Computed values

formula, system, functional, remark, result
clean (100) surface of silicon with buckled dimers in a p(2×2) arrangement, "one impact of a neutral 5 eV F atom, incident along the normal, on a line that passes 1.79 Å from Si at the top and 0.84 Å from Si 1.4 Å below the top, slab at 0 K", r2SCAN molecular dynamics, "one trajectory, not a mean", "greatest depth of the F (below the host's highest atom, negative above it) 2.75 Å; closest approach of the projectile to any Si atom 1.45 Å"
clean W(110), "one impact of a neutral 5 eV F atom, normal impact on a slab at 0 K, aimed 0.1 Å away from the topmost W, with a top W atom 0.10 Å off the incident axis and another W, 2.1 Å deep, 1.48 Å off it", r2SCAN molecular dynamics, "one trajectory, not a mean", "greatest depth of the F (below the host's highest atom, negative above it) -1.39 Å; closest approach of the projectile to any W atom 1.38 Å"
fluorinated (-111) surface of monoclinic HfO2 with 18.3 fluorine atoms per square nanometer, "one impact of a neutral 5 eV F atom, incident along the normal, on a line that passes 1.14 Å from F 1.0 Å above the top and 1.30 Å from Hf 0.5 Å below the top, slab at 0 K", r2SCAN molecular dynamics, "one trajectory, not a mean", "greatest depth of the F (below the host's highest atom, negative above it) -0.58 Å; closest approach of the projectile to any F atom 1.58 Å; closest approach of the projectile to any Hf atom 1.82 Å; closest approach of the projectile to any O atom 1.73 Å"
bare Mo(110), "one impact of a neutral 25 eV F atom, incident along the normal, aimed at a point 0.1 Å from the highest Mo atom, on a line that passes 0.10 Å from Mo at the top and 1.47 Å from Mo 2.1 Å below the top, slab at 0 K", r2SCAN molecular dynamics, "one trajectory, not a mean", "greatest depth of the F (below the host's highest atom, negative above it) -1.13 Å; closest approach of the projectile to any Mo atom 1.16 Å; greatest recoil energy of any of the slab's Mo atoms 13.35 eV"